Within r²SCAN, Zr4Pd5In (space group P4/mmm) is found to have a DOS near E_F (about ±0.2 eV) of 0.912 states/eV per atom.